First-principles data

Ni4Ag3 (I4/mmm) was studied in EAM (force field), where its C44 equals 61.42 GPa, its Voigt-Reuss-Hill Poisson ratio ν_VRH equals 0.359, its longitudinal sound velocity vl (polycrystalline) equals 4.116 km/s, its transverse elastic wave velocity in the polycrystal equals 1.930 km/s and its Debye temperature from elastic constants equals 268.2 K.
Within HSE06 hybrid DFT, HfNi3Si4 (Pm) is found to have a DOS near EF (about ±0.2 eV) of 0.260 states/eV per atom.